We ran r2SCAN meta-GGA on Ca3BO3As in No. 194 and found that its rms thermal displacement of Ca atoms parallel to c at 298 K is 0.088 Å, its root-mean-square displacement of calcium perpendicular to the c axis at 298 K is 0.090 Å, its rms thermal displacement of B atoms parallel to c at 298 K is 0.089 Å, its root-mean-square displacement of boron perpendicular to the c axis at 298 K is 0.068 Å, its rms thermal displacement of As atoms parallel to c at 298 K is 0.081 Å and its root-mean-square displacement of arsenic perpendicular to the c axis at 298 K is 0.096 Å.

When conduction electrons in LuNaS2 in No. 166 is calculated with HSE06+SOC, the thermopower at 300 K for a doping level of 1e+18 cm⁻³ is -528 uV/K, the thermopower at 300 K for a doping level of 1e+19 cm⁻³ is -332 uV/K, the thermopower at 300 K for a doping level of 1e+20 cm⁻³ is -150 uV/K and the thermopower at 300 K for a doping level of 1e+21 cm⁻³ is -41 uV/K.